{"compound": "Ca₃MgAg₈", "space_group": "R3m", "method": "r2SCAN meta-GGA", "unscreened free-electron (Drude) plasma energy [eV]": 4.71, "minimum unscreened ħω_p over polarizations [eV]": 4.41, "lowest-energy plasmon [eV]": 9.04, "−Re(ε)/Im(ε) at a wavelength of 633 nm": 2.5, "total solar absorptance of an opaque surface [%]": 19, "visible light transmittance of a 10 nm film [%]": 52}
{"compound": "Na₃Li₂ReO₆", "space_group": "C2/m", "method": "r2SCAN meta-GGA", "average QTAIM charge of Na [e]": 0.87, "average QTAIM charge of Li [e]": 0.91, "average QTAIM charge of Re [e]": 3.11, "average QTAIM charge of O [e]": -1.25}
{"compound": "CsPuBr₅", "space_group": "P1̄", "method": "r2SCAN+rVV10", "conduction-band effective mass [m_e]": 22.00}
{"compound": "Sr₂PtGe₂", "space_group": "C2/m", "method": "r2SCAN meta-GGA", "average QTAIM charge of Sr [e]": 1.35, "average QTAIM charge of Pt [e]": -1.35, "average QTAIM charge of Ge [e]": -0.67}
{"compound": "CaMn6As4", "space_group": "P-6m2", "method": "r2SCAN meta-GGA", "calculated band gap [eV]": 0.0}
{"compound": "Ca₂MgSn₅", "space_group": "Pbam", "method": "r2SCAN meta-GGA", "intraband plasma frequency [eV]": 4.46, "√⟨v_F²⟩ [×10⁵ m/s]": 6.98, "electrical resistivity times electron MFP [×10⁻¹⁶ Ω m²]": 18.9, "minimum plasma energy ħω_p [eV]": 4.28, "ħω_p (max) [eV]": 4.62, "ρλ product along the best axis [×10⁻¹⁶ Ω m²]": 18.3}
{"compound": "NbNi₁₄Cu", "space_group": "P4/mmm", "method": "r2SCAN meta-GGA", "mean atomic volume [A^3/atom]": 11}
{"compound": "CuAl", "space_group": "P6̄m2", "method": "r2SCAN meta-GGA", "hyperbolic bandwidth [eV]": 0.00, "average interband contribution to Im(ε) in the 800–2500 nm range": 42}
{"compound": "PuB₂C", "space_group": "R3̄m", "method": "r2SCAN meta-GGA", "mean atomic volume [A^3/atom]": 11}
{"compound": "C₁₄H₁₃BrCl₂N₂O₂PtS", "space_group": "P1̄", "method": "r2SCAN+rVV10", "mean Bader basin volume V_Bader of N [Å³]": 13.7, "mean Bader basin volume V_Bader of H [Å³]": 6.4, "mean Bader basin volume V_Bader of Pt [Å³]": 22.1, "mean Bader basin volume V_Bader of C [Å³]": 9.9, "mean Bader basin volume V_Bader of O [Å³]": 15.8, "mean Bader basin volume V_Bader of S [Å³]": 10.2}
{"compound": "Y₃RhGa₅", "space_group": "P6̄2m", "method": "r2SCAN meta-GGA", "modulus of rigidity [GPa]": 63.5, "modulus of elasticity [GPa]": 155, "lateral contraction ratio ν": 0.22, "crystal density [g/cc]": 6.75, "B [GPa]": 93.2, "universal elastic anisotropy index": 0.23}
{"compound": "(NH₄)₂C₂O₄·H₂O", "space_group": "P2₁2₁2", "method": "r2SCAN+rVV10", "density-of-states mass of conduction electrons [m_e]": 1.9, "NC (300 K) [per cm³]": 6.5e+19, "energy separation to the next conduction band [eV]": 0.07, "hole effective mass mp* [m_e]": 7.1, "hole density-of-states effective mass [m_e]": 9.8, "300 K effective density of valence-band states NV [per cm³]": 7.6e+20}